compound; symmetry; system; theory; remark; result
HfNi4Pt; F-43m, no. 216; +1.12% shear strain between [001] and [110]; PET-OMAD-S (machine-learned potential); -; "strain energy Es 0.474 meV per atom; stress in shear 1.139 GPa"
Cl6InPbSc; P312, no. 149; +1% uniaxial strain along [0001]; MACE-MPA-0 (machine-learned potential); -; "strain energy Es 0.100 meV per atom; uniaxial normal stress (compression negative) 0.093 GPa"
Cl2Cu; -; freestanding sheet, -2.4% uniaxial strain in its plane, at right angles to a shortest lattice vector; r2SCAN; -; "strain energy Es 1.325 meV per atom; 2D uniaxial stress σ (positive in tension) -0.315 N/m"
Ag7Ga2; P-3m1, no. 164; +2% uniaxial strain along [0001], other dimensions held; SevenNet-0 (machine-learned potential); -; "strain energy Es 2.168 meV per atom; uniaxial normal stress (compression negative) 1.855 GPa"
La2NiSb; Pnma; -2% uniaxial strain along [001]; PET-OMat-S (machine-learned potential); -; "strain energy Es 1.623 meV per atom; uniaxial normal stress (compression negative) -0.955 GPa"
MgPd5Al4; P4/mmm; -3% biaxial strain in the (100) plane, other dimensions held; PBEsol; doubtful; strain energy Es 27.37 meV per atom
L12 TiPt3; Pm-3m; -1% uniaxial strain along [110]; r2SCAN; -; "strain energy Es 1.569 meV per atom; uniaxial normal stress (compression negative) -3.386 GPa"
Ba5O14V5; P-3m1, no. 164; +1.5% biaxial strain in the (0001) plane; PET-OMat-S (machine-learned potential); -; "strain energy Es 3.891 meV per atom; ⟨σ∥⟩ (tension positive) 2.651 GPa"
Fe2MnPd5Pt2; P4mm, no. 99; -1.6% biaxial strain in the (001) plane; SevenNet-0 (machine-learned potential); -; "strain energy Es 2.445 meV per atom; ⟨σ∥⟩ (tension positive) -1.866 GPa"
Cd6S2Se3Te; Cm, no. 8; +0.8% biaxial strain in the (001) plane; PBEsol; -; "strain energy Es 0.622 meV per atom; ⟨σ∥⟩ (tension positive) 0.460 GPa"
FeO6RuSr2; C2/m, no. 12; +0.5% uniaxial strain along [100]; PET-OMat-S (machine-learned potential); -; "strain energy Es 0.204 meV per atom; uniaxial normal stress (compression negative) 1.017 GPa"
MoNb5Sn2; P-4m2, no. 115; -3% biaxial strain in the (001) plane; PET-OMat-S (machine-learned potential); -; "strain energy Es 33.84 meV per atom; ⟨σ∥⟩ (tension positive) -11.03 GPa"
O6PbSnTi2; Amm2, no. 38; -1.5% uniaxial strain along [100]; PBEsol; -; "strain energy Es 0.951 meV per atom; uniaxial normal stress (compression negative) -1.720 GPa"
FMg6NSi2; Fm-3m, no. 225; -0.8% biaxial strain in the (111) plane; PBEsol; -; "strain energy Es 0.948 meV per atom; ⟨σ∥⟩ (tension positive) -1.238 GPa"
Nb2SeS; Cm; -2% biaxial strain in the (001) plane; PET-MAD-S 1.6 (machine-learned potential); -; "strain energy Es 11.08 meV per atom; ⟨σ∥⟩ (tension positive) -5.357 GPa"
Ru4SiV2Zn; P4/nmm, no. 129; +4.5% biaxial strain in the (100) plane, other dimensions held; r2SCAN; doubtful; strain energy Es 87.13 meV per atom